First-principles data

Mg2Sn2GeO8 (C2) | r2SCAN+D3(BJ)-ATM | electron effective mass 0.32 electron masses
YSbO4 (I41/a) | PBEsol | electron effective mass 0.39 electron masses
PbSb2O6-type calcium metaantimonate (P-31m), ε_biax = -4.5% in the (0001) plane, all other strains zero | rev-vdW-DF2 | electron effective mass 0.42 electron masses
Ca2SiO4 (C2S) (Pbam) | mBJ | electron effective mass 0.72 electron masses
ordered Ge0.2Si0.8C (I-4m2) | r2SCAN (remark: doubtful) | electron effective mass 0.29 electron masses
InGa4As4Sb (Cm) | HSE12 | electron effective mass 0.05 electron masses
KTiO3 (C2/m) | r2SCAN (remark: doubtful) | electron effective mass 1.39 electron masses
Ag2CaSnCl6 (R3) | HSE06 | electron effective mass 2.65 electron masses
CdGa2Se3Te (P1) | r2SCAN | electron effective mass 0.16 electron masses
Sr2AsBr (R-3m) | LDA | electron effective mass 0.21 electron masses
SnPbAuCl7 (P1) | PBEsol (remark: doubtful) | electron effective mass 1.78 electron masses
ordered CsBeBr2.5Cl0.5 (Cm) | EV93 | electron effective mass 0.41 electron masses
BaSnZr2O6 (Imm2) | HLE16 | electron effective mass 0.84 electron masses
Cs2SeF2Br3Cl (Fmm2) | rMS-RPBEl | electron effective mass 1.37 electron masses
ordered Sc0.25Al0.5Ga0.25N (Pmm2) | PBEsol | electron effective mass 0.51 electron masses
MgCu2Se2 (R-3m) | r2SCAN | electron effective mass 0.09 electron masses
InPO4 (I41/amd) | TASK | electron effective mass 0.40 electron masses
chalcopyrite ZnSiSb2 | r2SCAN | electron effective mass 0.16 electron masses
BaSe2O6 (R3) | LDA | electron effective mass 1.42 electron masses
Ca3HgF8 (Pm-3m) | LDA | electron effective mass 0.59 electron masses
NaAgTl2S2Se2 (C2) | HSE06 | electron effective mass 0.14 electron masses
SnZnO2 (P63mc) | SCAN+rVV10 | electron effective mass 0.44 electron masses
Zn4SeS3F4 (P1) | r2SCAN | electron effective mass 0.65 electron masses
InGe2NbO8 (I-4m2) | r2SCAN | electron effective mass 1.56 electron masses
Ga4GeSb2Te (I-42m) | MS0 (remark: doubtful: the gap is so narrow that the bands may be inverted) | electron effective mass 0.02 electron masses
LuMoN3 (Ama2) | r2SCAN+rVV10 | electron effective mass 1.02 electron masses
LiInGeF6 (P312) | PBEsol | electron effective mass 0.59 electron masses
Ag2ZnSiS4 (Pmn21) | r2SCAN+D4 | electron effective mass 0.23 electron masses
YSeF (yttrium fluoroselenide) (P-6m2) | PBEsol | electron effective mass 0.27 electron masses
Sc2ZnTiO6 (R-3) | MS-B86bl (remark: doubtful) | electron effective mass 1.64 electron masses
LiInS2 (lithium indium sulfide) (P3m1) | r2SCAN | electron effective mass 0.60 electron masses
ordered SrZn0.5Cd0.5OS (Cm) | BEEF-vdW | electron effective mass 0.28 electron masses